Calculated properties

Crystal & Case & Functional & Remark & Log10 of the net rate per site in s⁻¹, ignoring competing reactions (150 °C) & Log10 of the net rate per site in s⁻¹, ignoring competing reactions (250 °C) & Log10 of the net rate per site in s⁻¹, ignoring competing reactions (350 °C) & Log10 of the net rate per site in s⁻¹, ignoring competing reactions (450 °C) \\
\hline
a-SiO$_{2}$ with a surface OH coverage of 4.1 per nm² & reaction C6H4N3* + H* → benzotriazole at a full inhibitor layer of benzotriazole (bound by benzotriazole + OH* → C6H4N3* + H2O; 2.1 per nm²), 1.45 nm² supercell & transition-state theory on optB88-vdW//r²SCAN+rVV10 & r2SCAN+rVV10 missed its lab check on layers' densities and losses; one patch of a glass that a learned potential made; the saddle covers only part of the step; the slab has a lower form & -15.0 & -8.6 & -4.4 & -1.3 \\